## Sn2SeS (R3m)
r2SCAN+rVV10 results
bulk modulus: 29 GPa

## GeSi₃₅C₃₆ (P3m1, No. 156)
DD-r2SCANH with spin-orbit coupling results
excess of the least direct gap over the band gap by DD-r2SCANH: 2.12 eV

## Os₅Cu₂Zn₂H (P3̄m1, No. 164)
r²SCAN results
magnetic moment: 0.0 μB/atom

## La₂PtN₂ (I4/mmm, No. 139)
HSE results
calculated band gap: 0.2 eV

## Mg3ZnS4 (P-43m), (211) surface
r²SCAN results
surface energy: 0.9 J/m2

## Ni₁₃OsO₁₄ (R3̄, No. 148)
r2SCAN+U results
volume: 9 Å³/atom

## Ti₈Ga₂C₄Bi₃(0001) surface (R3m, No. 160)
r²SCAN results
work function: 4.3 eV

## NiSi (Cmcm)
r²SCAN results
density: 5.80 g/cm³
cohesive energy: 4.91 eV/atom
states at Fermi level: 0.283 per eV per atom
measured: NiSi (orthorhombic, Pnma): density 5.92 g/cm³ (theoretical density)

## Ti8Ru13Ge7 (P1)
r²SCAN results
largest atomic moment: 1.08 μB
magnetisation: 0.00 T
size of the spin polarisation at Fermi level: 0.00 %
lead of parallel spins over the best other order: -5 meV per magnetic atom

## K2Cu4O(SO4)4 (P-421c)
r2SCAN+U results
formation energy: -1.5 eV/atom

## Y₇Cu₁₅ZnTaO₃₂ (P1, No. 1)
r2SCAN+U results
shear modulus: 73 GPa
Young's modulus: 192 GPa

## Ta₁₂Au₆N₅ (C2/m, No. 12)
r²SCAN results
volume: 15 Å³/atom

## CoRh₂Zn (P4/mmm, No. 123)
r²SCAN results
formation energy: -0.2 eV/atom

## PrNi4Ru (Cmmm)
r²SCAN results
bulk modulus: 148 GPa

## EuIn14SiTe8Se16 (P1)
r2SCAN+rVV10 results
volume: 33 Å³/atom

## Zn3OH2(OH)2 (Imm2), neutral Zn vacancy
r²SCAN results
change of the net moment by a vacancy: 0.00 μB

## SmYGe₂ (Pmn2₁, No. 31)
GGA-PBEsol results
density: 7.05 g/cm³
energy above competing phases: 3 meV/atom
states at Fermi level: 0.48 per eV per atom

## SrMn₂N₄ (I422, No. 97)
r²SCAN results
volume: 15 Å³/atom

## ordered CuHg₀.₅Zn₁.₅AlTe₄ (C2, No. 5)
r²SCAN results
density: 5.77 g/cm³
energy above competing phases: 5 meV/atom
cohesive energy: 2.82 eV/atom

## β-bismuth sesquioxide, ion: O, by: vacancy, directions: 1
r2SCAN (on a learned potential's structures, which DFT didn't relax again where its forces were small, with any size correction from that potential's own relaxations) results
migration barrier for O by vacancies along the easiest path: 0.76 eV

## bct indium metal, Hf as a dilute alloying solute
r²SCAN results
heat of solution of Hf on In's site: 0.09 eV
heat of solution of Hf on In's site at saturation: 0.97 eV
change of volume by one atom of Hf on In's site: -17.1 Å³

## Ni3Pt2 (P-1)
r²SCAN results
volume: 13 Å³/atom

## Na₃Zn₄InF₁₂ (R3, No. 146)
r2SCAN+rVV10 results
magnetic moment: 0.0 μB/atom

## NaCaMnV₂(PO₄)₃ (C2/c, No. 15)
r2SCANh results
formation energy: -2.7 eV/atom